AcAs (Pm-3m, No. 221) / r²SCAN+rVV10 (remark: the crystal is unstable) / energy required to release solid arsenic 2.82 eV per As atom